Simulation summary

A Sr dopant on an In site in c-In₂O₃ (In site with S₆ symmetry, charge state -1, free-carrier scattering neglected, defect concentration 1 × 10²⁰ cm⁻³) was studied in PBEsol (partly with r²SCAN force constants) + T-matrix and Boltzmann transport (remark: the same calculation in r2SCAN missed its lab check on dopants that give free carriers; the defect's scattering is probably a little low), where its mean phonon relaxation rate due to defect scattering at 0.5 THz equals 0.013 ns⁻¹, its mean phonon relaxation rate due to defect scattering at 1 THz equals 0.19 ns⁻¹, its mean phonon relaxation rate due to defect scattering at 1.5 THz equals 2.7 ns⁻¹, its mean phonon relaxation rate due to defect scattering at 2 THz equals 52 ns⁻¹, its mean phonon relaxation rate due to defect scattering at 3 THz equals 31 ns⁻¹ and its mean phonon relaxation rate due to defect scattering at 4 THz equals 18 ns⁻¹. A nitrogen–silicon divacancy in beta-Si₃N₄ (space group P6₃/m, no. 176) (N site in a shell of 3 Si, mean radius 1.73 Å, charge states +1 and 0 with net moments of 2 μB and 1 μB respectively) was studied in DD-r²SCAN (remark: the carrier changes its orbital on the way; from an extrapolated curve; such barriers missed their lab check, and real ones can be far lower), where its classical hole-capture energy barrier from the crossing of the configuration-coordinate curves, initial charge 0 equals 0.13 eV. Si substituting for Al at the Σ5 (210)[001] symmetric tilt grain boundary in CsCl-type RuAl (0.84 solute atoms per nm²) was studied in r²SCAN + Landauer transport (remark: this method missed its lab check on pure metals' clean boundaries; may not be converged), where its additional specific resistance due to the solute equals 0.11 fΩ m², its resistance–area product (RA) equals 1.92 fΩ m², its electron reflection coefficient R (mean) equals 71.9 % and its area-normalized Landauer conductance equals 0.3752 ×10¹⁵ S/m². H at an interstitial site in amorphous In-Ga oxide (In:Ga = 3:1 at. ratio) (averaged over samples, Fermi level at EC, chemical potential from ½H₂) was studied in HSE06 (relaxed in HSE06) (remark: a learned potential made the glass; not checked against measurements), where its formation energy E^f[X^q] of the lowest-energy site, q = +1 equals -1.31 eV and its defect formation energy at the lowest-energy site (q = -1, only the hydride counted for q = -1) equals 0.98 eV.